First-principles data

PBE gives Ga2In2As3Sb in Amm2 a unit-cell edge length a of 4.310 Å, a unit cell dimension b of 8.577 Å, a unit cell dimension c of 12.23 Å, a mass density of 5.257 g cm⁻³ and an average nearest-neighbor distance ⟨dNN⟩ of 2.584 Å.